Computed values

r2SCAN run on V2MoO8, free-standing 2D crystal, uniaxial strain of -0.5% parallel to the shortest primitive vector finished: electron band mass = 1.01 m_0
rev-vdW-DF2 run on Cd3Br4Cl2 in P-1, -2.4% biaxial strain in the (100) plane finished: electron band mass = 0.28 m_0
r2SCAN run on cubic potassium hexafluoromanganate, at the lattice parameters of Rb2MnF6 finished: electron band mass = 3.12 m_0
PBE run on rhombohedral Ba2BiTaO6 in R-3, rhombohedral, (0001) plane strained biaxially by +2% finished: electron band mass = 0.52 m_0
r2SCAN run on MgZnSe2 in R-3m, +2% uniaxial strain along [0001] finished: electron band mass = 0.24 m_0
LAK run on tetragonal ScTiTaO6 in P4_2nm, tetragonal finished: electron band mass = 2.27 m_0
PBE run on rhombohedral Cs3LuCl3Br3 in R3m, rhombohedral, at p = 1.5 GPa finished: electron band mass = 0.39 m_0
r2SCAN run on orthorhombic Be3ZnO4 in Amm2, orthorhombic, uniaxial strain ∥ [010]: +1.5% finished: electron band mass = 0.47 m_0
vdW-DF2 run on rhombohedral Ba2ZnB6O12 in R-3, rhombohedral finished: electron band mass = 0.54 m_0
rSCAN run on BaSrHf2O6 in Fm-3m finished: electron band mass = 0.48 m_0
r2SCAN run on Zn3InScO6 in R3m finished: electron band mass = 0.31 m_0
PBEsol run on tetragonal Sr2HfTiO6 in P4/mmm, tetragonal, uniaxial strain ∥ [100]: -2% finished: electron band mass = 0.59 m_0
PBE run on Tl2ZnSiS4 in C2/m finished: electron band mass = 0.41 m_0
PBE run on rhombohedral ZrHfPtSe6 in R3, rhombohedral finished: electron band mass = 0.65 m_0
PBE+D3(BJ) run on monoclinic In2GaAlO6 in Cm, monoclinic finished: electron band mass = 0.22 m_0
GFN1-xTB (tight binding) run on monoclinic W3MoS4Se4 in Pm, monoclinic, uniaxial strain ∥ [010]: +1.5% (remark: doubtful) finished: electron band mass = 0.98 m_0